DFT results

PBE run on CsReO4 (Fddd), Mo replacing Re, 1 in 4 finished: net spin magnetisation per cell = 1 μB, maximum atom-resolved spin moment = 0.206 μB
r²SCAN+D3(BJ) run on beta-Si3N4 (P63/m), neutral native N interstitial, 28-atom cell finished: net spin magnetisation per cell = 1 μB, maximum atom-resolved spin moment = 0.317 μB